Calculated properties

crystal, symmetry, case, method, remark, result
MgCd₂S₃, "Imm2, orthorhombic", magnesium vacancy, r2SCAN with HSE06 band edges, further charges may be stable, "spectral width of the emission at T = 300 K (e⁻ capture, initial q = -1) 0.43 eV"
KNaSmTaO₅, "P4/nmm, tetragonal", "oxygen vacancy, 8j, frac. coords. 0.02 0.02 0.67", r2SCAN with HSE06 band edges, further charges may be stable, number of singly occupied orbitals in the +2 charge state 0.00; number of singly occupied orbitals in the +1 charge state 1; number of singly occupied orbitals in the 0 charge state 0.00
wurtzite-derived ZnTiN₂ (100), -, "outermost layer ZnTiN₂, subsurface ZnTiN₂", r²SCAN, -, energy of filled surface states above the top of the valence band 0.31 eV; energy separation of unfilled surface states below the conduction-band bottom 0.66 eV; directionally averaged tensile surface stress -0.2 N/m
α-Hg3S2Cl2, I213, "(100) surface, ending in 2 Cl over 2 Hg, from the bulk band edges", r2SCAN+rVV10, -, E_vac − E_VBM 7.4 eV